Calculated properties

## beta-silicon nitride, iridium-for-silicon substitution (Ir_Si), charge -2, spin 1/2, about C1 symmetry, nucleus: Si with 4 N at 1.64 to 1.76 Å, 3.14 Å from the atom with the most spin
r²SCAN on HSE06 geometries results
remark: the ground state is unsure; the isotropic part lacks core polarization
²⁹Si isotropic hyperfine coupling constant: 9.17 MHz
anisotropic HF interaction constant b for ²⁹Si (defined by A∥ = a + 2b): -1.01 MHz

## diamond cubic silicon, cobalt–zinc defect pair (Co_i–Zn_Si), charge 0, spin 1/2, about Cs symmetry, nucleus: Si with 4 Si at 2.33 to 2.39 Å and 1 Co at 2.46 Å, 2.46 Å from the atom with the most spin
PBEsol on HSE06 geometries results
remark: the ground state is unsure; may be spin-contaminated; the isotropic part lacks core polarization
²⁹Si isotropic hyperfine coupling constant: -5.05 MHz
anisotropic HF interaction constant b for ²⁹Si (defined by A∥ = a + 2b): 2.13 MHz

## 4H-silicon carbide, scandium–arsenic defect pair (Sc_Si–As_Si), 4H polytype, charge +1, spin 1/2, on the hexagonal site of Si and the quasi-cubic site of Si, about Cs symmetry, nucleus: Si with 4 C at 1.86 to 1.90 Å, 1.88 Å from the atom with the most spin
r²SCAN on HSE06 geometries results
remark: the isotropic part lacks core polarization
²⁹Si isotropic hyperfine coupling constant: 25.9 MHz
anisotropic HF interaction constant b for ²⁹Si (defined by A∥ = a + 2b): 0.41 MHz

## alpha-quartz SiO2 (P3221), S on O's site next to a vacancy of O, charge -1, spin 1/2, about C1 symmetry, nucleus: Si with 3 O at 1.62 to 1.63 Å and 1 S at 2.07 Å, 3.59 Å from the atom with the most spin
HSE06 results
remark: a lower, rearranged state exists; the isotropic part lacks core polarization
²⁹Si isotropic hyperfine coupling constant: -22.4 MHz
anisotropic HF interaction constant b for ²⁹Si (defined by A∥ = a + 2b): -1.34 MHz

## hafnon (hafnium silicate), nickel-for-hafnium substitution (Ni_Hf), charge -1, spin 3/2, about Cs symmetry, nucleus: Si with 4 O at 1.62 Å, 2.82 Å from the atom with the most spin
PBEsol on HSE06 geometries results
remark: the isotropic part lacks core polarization
²⁹Si isotropic hyperfine coupling constant: 4.71 MHz
anisotropic HF interaction constant b for ²⁹Si (defined by A∥ = a + 2b): 0.57 MHz

## α-Al2O3 (R-3c), Ge on Al's site next to Si on Al's site, charge +1, spin 1/2, about C1 symmetry, nucleus: Si with 6 O at 1.73 to 1.88 Å, part of the defect, 3.69 Å from the atom with the most spin
HSE06 results
remark: this charge is never the stable one; the isotropic part lacks core polarization
²⁹Si isotropic hyperfine coupling constant: -15.1 MHz
anisotropic HF interaction constant b for ²⁹Si (defined by A∥ = a + 2b): -0.77 MHz

## zinc-blende SiGe (F-43m), Pd on Si's site, an ordered alloy, charge +1, spin 1/2, about C3v symmetry, nucleus: Si with 4 Ge at 2.39 to 2.41 Å, 6.19 Å from the atom with the most spin, mean of 3 alike
DD-PBE0 on HSE06 geometries results
remark: sensitive to the k-mesh; the isotropic part lacks core polarization
²⁹Si isotropic hyperfine coupling constant: -17.9 MHz
anisotropic HF interaction constant b for ²⁹Si (defined by A∥ = a + 2b): -4.33 MHz

## zirconium silicate (I41/amd), hydrogen–fluorine defect pair (H_i–F_O), charge -1, spin 1/2, about C1 symmetry, nucleus: Si with 1 H at 1.46 Å, 3 O at 1.65 to 1.68 Å and 1 F at 1.96 Å, 3.63 Å from the atom with the most spin
HSE06 results
remark: the isotropic part lacks core polarization
²⁹Si isotropic hyperfine coupling constant: -62.8 MHz
anisotropic HF interaction constant b for ²⁹Si (defined by A∥ = a + 2b): -1.84 MHz